Computed values

[HISS] α-quartz SiO2, pair made of a H interstitial defect and S incorporated on the O sublattice, net spin 1 μB at charge 0 and 0 μB at charge -1, in a metastable form at charge -1 (remark: one charge is never the lowest (negative U); one vibration describes it poorly; such values missed their lab check): dimensionless Huang–Rhys coupling constant S for the defect relaxing in charge state 0 from its charge -1 geometry = 69, effective phonon frequency ħΩ for charge state 0 in the 0/-1 configuration coordinate diagram = 35 meV, dimensionless Huang–Rhys coupling constant S for the defect relaxing in charge state -1 from its charge 0 geometry = 38, effective phonon frequency ħΩ for charge state -1 in the 0/-1 configuration coordinate diagram = 69 meV, emission FWHM at 0 K for hole capture in charge state -1 = 0.71 eV